Formula & Space group & Case & Method & Remark & Fermi contact hyperfine constant of ⁷⁵As [MHz] & Axial hyperfine interaction parameter b for ⁷⁵As (where A∥ = a + 2b) [MHz] \\
\hline
cubic GaAs & - & arsenic vacancy defect (Vac_As), charge 0, spin 1/2, about Cs symmetry, nucleus: As with 4 Ga at 2.45 to 2.46 Å, 6.28 Å from the atom with the most spin, mean of 2 alike & HSE06 & this charge is never the stable one; the isotropic part lacks core polarization; in a test radical the isotropic part was over 25% off the all-electron value & 57.3 & 4.95 \\
corundum (Al2O3) & - & arsenic substitutional on oxygen (As_O), charge 0, spin 1/2, about C2 symmetry, nucleus: As with 4 Al at 2.15 to 2.28 Å, part of the defect and with the most spin & r²SCAN on HSE06 geometries & the isotropic part lacks core polarization; in a test radical the isotropic part was over 25% off the all-electron value & 13.5 & 263 \\
α-quartz SiO2 & No. 154 & arsenic–carbon defect pair (As_Si–C_O), charge 0, spin 1/2, about C1 symmetry, nucleus: As with 2 O at 1.79 to 1.80 Å and 1 C at 1.89 Å, part of the defect, 1.89 Å from the atom with the most spin & HSE06 & the isotropic part lacks core polarization; in a test radical the isotropic part was over 25% off the all-electron value & -6.22 & -16.6 \\
Si-I & - & arsenic–nitrogen defect pair (As_Si–N_i), charge +1, spin 1/2, about C1 symmetry, nucleus: As with 4 Si at 2.40 to 2.42 Å, part of the defect, 4.57 Å from the atom with the most spin & DD-PBE0 on HSE06 geometries & this charge is never the stable one; rough, as it's sensitive to the k-mesh; the isotropic part lacks core polarization & 1.13 & 2.04 \\
monoclinic HfO2 & No. 14 & arsenic substitutional on hafnium (As_Hf), charge 0, spin 1/2, about C1 symmetry, nucleus: As with 3 O at 1.79 to 1.81 Å, part of the defect and with the most spin & r²SCAN on HSE06 geometries & this charge is never the stable one; the isotropic part lacks core polarization; in a test radical the isotropic part was over 25% off the all-electron value & 4694 & 81.0 \\
4H-SiC & - & arsenic–nitrogen defect pair (As_Si–N_i), 4H polytype, charge +1, spin 1/2, on the quasi-cubic site of Si, about C1 symmetry, nucleus: As with 4 C at 1.84 to 1.92 Å, part of the defect, 1.84 Å from the atom with the most spin & PBEsol on HSE06 geometries & the isotropic part lacks core polarization; in a test radical the isotropic part was over 25% off the all-electron value & -58.6 & -4.42 \\
2H-AlN & - & arsenic substitutional on nitrogen (As_N), charge +2, spin 1, about Cs symmetry, nucleus: As with 4 Al at 2.31 to 2.49 Å, part of the defect and with the most spin & r²SCAN on HSE06 geometries & the isotropic part lacks core polarization; in a test radical the isotropic part was over 25% off the all-electron value & 16.9 & -100 \\